First-principles data

Formula, Symmetry, Functional, Remark, Result, observed
monoclinic RaCaCl4, "P2/c, no. 13", r²SCAN+rVV10, -, hole mass (normal to the ab plane) 3.1 m_e; hole mass (along a) 6.8 m_e, -
triclinic Li2AgMnCl6, "P1, no. 1", r²SCAN+U, -, states at the Fermi level 0.15 per eV per atom, -
monoclinic Pt2RhSe6, "C2/m, no. 12", r²SCAN+rVV10, -, resistivity times mean free path along worst axis 54.3 ×10⁻¹⁶ Ω m², -
orthorhombic Cu2Si, "Immm, no. 71", DFT-r2SCAN, -, absorption of a small sphere in water (400 to 700 nm) 15 μm²/μm³; absorption of a small sphere in water (700 to 1350 nm) 3.2 μm²/μm³, -
VRh2Au2, I4/mmm, DFT-r2SCAN, -, mean field temperature 318 K; Curie Weiss temperature 318 K, -
triclinic ZnIn2VO6, "P1, no. 1", r²SCAN+U, -, mean spins with what they induce (V) 1 μB, -
orthorhombic HfPt5, "Cmmm, no. 65", DFT-r2SCAN, "metallic, and in good metals electrons carry most of the heat", bulk over shear modulus 2.82; longitudinal sound speed 4.26 km/s; transverse sound speed 2.09 km/s; mean sound speed 2.35 km/s; Debye temperature 278 K; minimum lattice thermal conductivity 0.74 W/(m K), -
rhombohedral Nb2Cr3Ga, "R-3m, no. 166", DFT-r2SCAN, -, volume 14.0 Å³ per atom, -
M-Nb2O5, I4/mmm, DFT-HSE06, -, calculated least direct gap 3.29 eV; calculated band gap with spin-orbit coupling 2.86 eV, "Nb2O5 (amorphous): band gap = 3.4 eV; Nb2O5 (orthorhombic, Pbam): band gap = 3.5 eV"
monoclinic RbYGeS3, "P21/m, no. 11", r²SCAN+rVV10, -, "electrons per atom (filled shells, Rb 4p) 6.0; band centre from the valence band top (filled shells, Rb 4p) -10.97 eV; electrons per atom (filled shells, Y 4d) 1.8; electrons per atom (filled shells, Ge 4s) 1.6; band centre from the valence band top (filled shells, Ge 4s) -7.20 eV; electrons per atom (filled shells, Ge 4p) 2.1", -
trigonal Np2AsH2Se, "P-3m1, no. 164", DFT-r2SCAN, -, calculated whole band gap of the insulating spin 1.79 eV, -
hexagonal Ca3Ag3Au2, "P-62m, no. 189", DFT-r2SCAN, -, reflectance (450 nm) 61 %; reflectance (550 nm) 70 %; reflectance (633 nm) 67 %; reflectance (650 nm) 67 %, -